DFT results

HSE predicts that Sb substituting for Se (8-fold site) in ZrSe2 (P4/nmm) (1 in 16) has a calculated ε(lowest unoccupied) − ε(highest occupied) of 0.000 eV.